Computed values

Formula & Space group & Case & Functional & Remark & Result \\
\hline
TaN & No. 187 & V_Ta–Cl complex, Cl with 6 N and 7 Ta neighbors & r²SCAN & not checked against measurements; the small cell strains the interstitial, raising its energy & binding energy of interstitial Cl to the vacancy (positive if they attract, without zero-point energy) 5.71 eV; binding energy of interstitial Cl to the vacancy (positive if they attract, with zero-point energy) 5.74 eV \\
NbB2 & P6/mmm & Cl trapped at a vacancy of Nb, Cl next to 10 B and 2 Nb & r²SCAN & not checked against measurements; the real crystal is probably full of vacancies, unlike this ideal one; the small cell strains the interstitial, raising its energy & binding energy of interstitial Cl to the vacancy (positive if they attract, without zero-point energy) 5.04 eV; binding energy of interstitial Cl to the vacancy (positive if they attract, with zero-point energy) 5.07 eV \\
Ni$_3$Si & No. 221 & V_Ni–Cl complex, Cl with 4 Ni and 4 Si neighbors & RPBE on rescaled r2SCAN geometries & not checked against measurements; the small cell strains the interstitial, raising its energy & binding energy of interstitial Cl to the vacancy (positive if they attract, without zero-point energy) 3.69 eV; binding energy of interstitial Cl to the vacancy (positive if they attract, with zero-point energy from r2SCAN) 3.69 eV \\
WN & Pm-3m & Cl trapped at a vacancy of W, Cl next to 3 W and 7 N, host N displaced off the lattice sites & r2SCAN+rVV10 on rescaled r2SCAN geometries & not checked against measurements; the lowest interstitial has a host atom off its site, which may take a high barrier to reach; in the undisturbed crystal it would dissolve less, bind to vacancies much more strongly and perhaps move faster & binding energy of interstitial Cl to the vacancy (positive if they attract, without zero-point energy) 4.10 eV; binding energy of interstitial Cl to the vacancy (positive if they attract, with zero-point energy from r2SCAN) 4.11 eV \\
W$_2$C & No. 162 & V_W–Cl complex, Cl adjacent to 3 W and 5 C, with off-site displacement of host C & PBEsol on rescaled r2SCAN geometries & not checked against measurements & binding energy of interstitial Cl to the vacancy (positive if they attract, without zero-point energy) 4.01 eV; binding energy of interstitial Cl to the vacancy (positive if they attract, with zero-point energy from r2SCAN) 4.00 eV \\
RuO2 & P42/mnm & Cl trapped at a vacancy of O, Cl next to 3 Ru and 5 O & r²SCAN & not checked against measurements; run without spin, though r2SCAN would give the crystal moments & binding energy of interstitial Cl to the vacancy (positive if they attract, without zero-point energy) 6.41 eV; binding energy of interstitial Cl to the vacancy (positive if they attract, with zero-point energy) 6.40 eV \\
HfB2 & P6/mmm & Cl trapped at a vacancy of B, Cl next to 1 B & r2SCAN+rVV10 on rescaled r2SCAN geometries & not checked against measurements & binding energy of interstitial Cl to the vacancy (positive if they attract, without zero-point energy) 6.21 eV; binding energy of interstitial Cl to the vacancy (positive if they attract, with zero-point energy from r2SCAN) 6.25 eV \\
Ag & No. 225 & Cl–vacancy complex, Cl at a site neighboring 12 Ag & PBEsol on rescaled r2SCAN geometries & not checked against measurements & binding energy of interstitial Cl to the vacancy (positive if they attract, without zero-point energy) 3.19 eV; binding energy of interstitial Cl to the vacancy (positive if they attract, with zero-point energy from r2SCAN) 3.21 eV \\
Nb$_4$N$_3$ & No. 139 & V_N–Cl complex, most favorable of the nonequivalent N sites, Cl surrounded by 6 Nb and 8 N atoms & r²SCAN & not checked against measurements; includes the vacancy's move to another kind of site & binding energy of interstitial Cl to the vacancy (positive if they attract, without zero-point energy) 0.83 eV; binding energy of interstitial Cl to the vacancy (positive if they attract, with zero-point energy) 0.83 eV \\